## Al3ScCd2O8 in R-3m, #166
PBEsol results
ρ: 5.125 g/cm³
mean distance to the closest neighbouring atom: 1.977 Å
lattice parameter along the a axis: 5.940 Å
c-axis length: 15.23 Å
average nearest-neighbor distance at the 4-coordinate Cd site: 2.138 Å

## SnGe in Pmma, #51, -1.6% uniaxial strain along [100]
PET-OMAD-S (machine-learned potential) results
elastic strain energy: 1.323 meV per atom
uniaxial stress σ (positive in tension): -0.910 GPa

## BaCsI3 in Pnma, #62, -2.25% uniaxial strain along [001]
r2SCAN results
hole effective mass (harmonic mean over directions): 1.129 m0
elastic strain energy: 0.625 meV per atom
uniaxial stress σ (positive in tension): -0.157 GPa

## cubic perovskite lanthanum scandate in Pm-3m, #221
r2SCAN+rVV10 results
remark: doubtful: it includes the strain energy of another functional's geometry
total-energy difference E − E_P3m1: -42.40 meV per atom

## SnMgGe2O7 in C2, #5
MACE-MPA-0 (machine-learned potential) results
remark: without LO-TO splitting
top zone-centre optical mode: 911 cm^-1

## HfGeSi2O8 in P3m1, at 3 GPa
PBE results
atomic volume: 21 A^3/atom

## Fe4Mn in I4/mmm, #139, +2% biaxial strain in the (001) plane, other dimensions held
SCAN results
magnetic moment: 2.8 μB per atom

## Al2TaNbO8 in Cm, -3% biaxial strain in the (001) plane
LDA results
remark: doubtful
me*: 3.30 m0

## AlNbAs2Br2, sheet, +1.6% biaxial strain in its plane
r2SCAN results
remark: doubtful
IP: 5.8 eV

## SnCO4 in R-3m, #166
PBEsol results
me*: 0.53 m0

## CuNaH2Se2 in C2, #5
r2SCAN results
remark: doubtful: it relaxed to a cell whose proportions differ from the given one's by over 8%
me*: 0.51 m0

## Cd2Mg2SSeTe2 in Pmm2, #25
r2SCAN results
me*: 0.18 m0

## potassium palladium(II) chloride in P4/mmm, #123, -0.75% biaxial strain in the (001) plane
PBEsol results
elastic strain energy: 0.449 meV per atom
half-trace of the in-plane stress tensor (compression negative): -0.238 GPa

## NbHfN2 in P4/mmm, #123
PBE results
compression modulus: 287 GPa

## ZnCdMgO3 in Cm, #8, -1.5% biaxial strain in the (001) plane
PBE results
atomic volume: 14 A^3/atom

## Hg4CdS5 in I-4m2, #119, +4.5% uniaxial strain along [110]
LDA results
atomic volume: 25 A^3/atom

## NbSiCSn in P3m1, #156
PBE results
formation energy from the elements: 0.7 eV per atom

## rock-salt cadmium telluride
PBEsol results
density of states within about 0.2 eV of the Fermi energy: 0.432 states/eV per atom
average Fermi velocity: 6.001 10⁵ m/s

## GaScN2 in R-3m, #166, -0.75% uniaxial strain along [0001]
MACE-MPA-0 (machine-learned potential) results
elastic strain energy: 0.662 meV per atom
uniaxial stress σ (positive in tension): -2.678 GPa

## barium yttrium tantalate in Fm-3m, #225
WC results
remark: doubtful: it includes the strain energy of another functional's geometry
formation energy from the elements: -3.3 eV per atom

## Al2BiTiO6 in R3, #146, on the lattice of TiBiFe2O6
PBE results
density of states within about 0.2 eV of the Fermi energy: 0.556 states/eV per atom
spin polarization around the Fermi energy: 99.98 %
max. atomic spin moment ms: 0.751 Bohr magnetons

## platinum
revPBE results
density of states within about 0.2 eV of the Fermi energy: 1.817 states/eV per atom
average Fermi velocity: 4.239 10⁵ m/s

## WMo2ReS8 in P3m1, +1% biaxial strain in the (0001) plane
PBE+D3(BJ) results
lattice parameter along the a axis: 3.180 Å
c-axis length: 23.91 Å
ρ: 6.491 g/cm³
mean distance to the closest neighbouring atom: 2.404 Å
shortest bond length from W to its first coordination sphere: 2.414 Å
longest W–neighbour distance in the first coordination sphere: 2.414 Å

## ZrHfSe4 in I-4m2, #119
PET-OMat-S (machine-learned potential) results
Voigt–Reuss–Hill shear modulus: 26.16 GPa
aggregate Young's modulus Y (VRH): 65.32 GPa
elastic stiffness constant C11: 164.9 GPa
elastic stiffness constant C12: 30.23 GPa
elastic stiffness constant C13: 17.98 GPa
elastic stiffness constant C33: 34.19 GPa